{"formula": "rhombohedral ordered Sc0.5Ga0.5N", "sg": "No. 160", "case": "in the InGaN2 lattice", "xc": "DFT (PBE)", "mean distance to the nearest neighbour [Å]": 2.044, "mean distance from the Sc site to its 4 nearest neighbours [Å]": 2.113}
{"formula": "tetragonal Cs3BrI2", "sg": "No. 123", "xc": "DFT-LDA", "remark": "without LO-TO splitting", "top optical phonon [cm⁻¹]": 98}
{"formula": "monoclinic Cs5RbI6", "sg": "No. 10", "xc": "WC", "remark": "without LO-TO splitting", "top optical phonon [cm⁻¹]": 79}
{"formula": "monoclinic Y2Sc3N5", "sg": "No. 12", "case": "(001) in-plane biaxial strain of -1.5%", "xc": "PET-MAD-S 1.6 (machine-learned potential)", "volume [Å³ per atom]": 12}
{"formula": "Si3C5", "case": "sheet, in-plane εxx = εyy = +0.8%", "xc": "HSE06@PBE", "remark": "doubtful", "ionization potential [eV]": 5.4}
{"formula": "TaPBr", "case": "sheet", "xc": "DFT (PBE)", "remark": "doubtful", "work function [eV]": 3.9}
{"formula": "LuSbAs", "sg": "C2", "xc": "PET-OMat-S (machine-learned potential)", "remark": "without LO-TO splitting", "top optical phonon [cm⁻¹]": 210}
{"formula": "orthorhombic YTlBr4", "sg": "No. 65", "case": "+2.25% axial strain in the [001] direction", "xc": "GW (G0W0 from PBE)", "calculated smallest direct gap [eV]": 4.849}
{"formula": "rhombohedral CoIrNi2Si8", "sg": "No. 166", "case": "+2% axial strain along [0001] at fixed cross-section", "xc": "DFT (r2SCAN)", "density of states within about 0.4 eV of the Fermi level [states/eV per atom]": 0.191}
{"formula": "rhombohedral Co3NiGeSi3", "sg": "No. 146", "xc": "DFT (PBE)", "density [g/cm³]": 7.147, "mean distance to the nearest neighbour [Å]": 2.335, "lattice constant a [Å]": 6.342, "lattice constant c [Å]": 7.852, "mean distance from the Ni site to its 13 nearest neighbours [Å]": 2.574}
{"formula": "CsCl-type MgPd", "sg": "Pm-3m", "case": "+3% uniaxial strain along [001]", "xc": "LAK", "density of states within about 0.2 eV of the Fermi level [states/eV per atom]": 0.394, "mean Fermi velocity [10⁵ m/s]": 6.562, "uniaxial stress, positive in tension [GPa]": -0.702}
{"formula": "monoclinic ordered Cd0.5Zn0.5WO4", "sg": "No. 3", "xc": "DFT (PBE)", "remark": "doubtful", "hole mass (harmonic mean over directions) [m_e]": 1.232}
{"formula": "rhombohedral Li2ZrWO6", "sg": "No. 146", "xc": "PET-OMat-S+D3(BJ) (machine-learned potential)", "lowest optical phonon at the zone centre (negative if imaginary) [cm⁻¹]": 154.1}
{"formula": "rhombohedral Ga2CS", "sg": "No. 160", "case": "+2% axial strain in the [0001] direction", "xc": "AM05", "volume [Å³ per atom]": 16}
{"formula": "Cr2SSe", "sg": "P4mm", "xc": "PBE+D3(BJ)", "net moment [μB per atom]": 0.2}
{"formula": "In5GaP6", "sg": "P-4m2", "xc": "DFT (PBE)", "volume [Å³ per atom]": 25}